| Crystal | Case | Theory | Remark | F-S bond distance [Å] | Δz above the uppermost heavy atom of the adsorbate-free surface [Å] |
|---|---|---|---|---|---|
| Si(100)-p(2×2) (clean, buckled dimers) | F atom (in FS; bonded to S) of reacted SF4 (split into FS (on Si) and 3 × F (on Si)), coverage 0.85 per nm² | r2SCAN+rVV10 | other products may be lower | 1.64 | 2.4 |
| bare RuAl(110) | F atom (in FS; bonded to S) of reacted SF4 (split into FS (on Ru), F (on Al) and 2 × F (on Al and Ru)), coverage 1.00 per nm² | r2SCAN+rVV10 | other products may be lower | 1.68 | 2.9 |
| bare AlN(10-10) | F atom (in F3S; bonded to S; one of 3 alike) of reacted SF6 (split into F3S (on N) and 3 × F (on Al)), coverage 1.08 per nm² | r2SCAN+rVV10 | other products may be lower | 1.52 | 2.3 |